With rev-vdW-DF2, we obtain for *CH<sub>2</sub>CH + *O → *CH<sub>2</sub>C + *OH on Mo(321) (remark: this method missed its lab check) an activation energy relative to the separately adsorbed reactants of 1.15 eV.
With RPBE//rev-vdW-DF2, we obtain for *Ru(CH<sub>2</sub>CHCHCH<sub>2</sub>)(CO)<sub>3</sub> + *O → *Ru(CH<sub>2</sub>CHCHCH<sub>2</sub>)(CO)<sub>2</sub> + *CO<sub>2</sub> on Ru(0001) (remark: the saddle is only one stage's, and another may be higher; DFT didn't follow the whole path) an activation energy relative to the separately adsorbed reactants of 2.04 eV.
With optB88-vdW//rev-vdW-DF2, we obtain for the reaction Rh(Me-amd)* + O* → Rh* + CH3NC(CH3)(O)NCH3* on Rh(111) (Me-amd: N,N'-dimethylacetamidinate) (remark: the same calculation in rev-vdW-DF2 missed its lab check; the saddle is only one stage's, and another may be higher; the barrier may be too low, as DFT didn't follow the whole path; DFT didn't follow the whole path; the top lies below the separated reactants or products) an activation energy relative to the separately adsorbed reactants of 0.84 eV.
Calculations on hfac* + H<sub>2</sub>O* → Hhfac* + OH* on Cu(111) (Hhfac: hexafluoroacetylacetone (enol), hfac: hexafluoroacetylacetonate) with rev-vdW-DF2 (remark: this method missed its lab check; a lower minimum lies just before the saddle) yield an activation energy relative to the separately adsorbed reactants of 0.40 eV.
Calculations on the reaction AlH3Br* + TaBr4* → TaHBr4* + AlH2Br* on Al-terminated Al3Ta(110) with rev-vdW-DF2 (remark: this method missed its lab check) yield an activation energy relative to the separately adsorbed reactants of 0.99 eV.
With r²SCAN+rVV10//rev-vdW-DF2, we obtain for the reaction Co(tmeda)Cl2* + SiI3* → Co(tmeda)Cl* + SiClI3* on Si-terminated CoSi2(111) (tmeda: tetramethylethylenediamine) (remark: the same calculation in rev-vdW-DF2 missed its lab check; close to its periodic image, so may depend on the cell's size; the path may rise further; the barrier may be far too high, as the path may not begin at the reactant's lowest pose; only an estimate, as no saddle converged) an activation energy relative to the separately adsorbed reactants of 1.58 eV.
Calculations on the Langmuir–Hinshelwood step WO<sub>2</sub>Cl<sub>2</sub>* + AlH<sub>3</sub>* → AlH<sub>3</sub>Cl* + WO<sub>2</sub>Cl* on W(110) with rev-vdW-DF2 (remark: this method missed its lab check; a pose with a barely broken bond is lower) yield an activation energy relative to the separately adsorbed reactants of 1.08 eV.
With RPBE//rev-vdW-DF2, we obtain for the reaction CH2CCCH2CHC* + O* → CH2CCCHCHC* + OH* on Ir(211) an activation energy relative to the separately adsorbed reactants of 1.65 eV.
Calculations on the reaction Ti(N(CH3)2)4* + H* → Ti(N(CH3)2)3* + HN(CH3)2* on Si-terminated C49-TiSi2(021) (axes a < c < b) with optB88-vdW//rev-vdW-DF2 (remark: the same calculation in rev-vdW-DF2 missed its lab check; the saddle is only one stage's, and another may be higher; DFT didn't follow the whole path) yield an activation energy relative to the separately adsorbed reactants of 0.89 eV.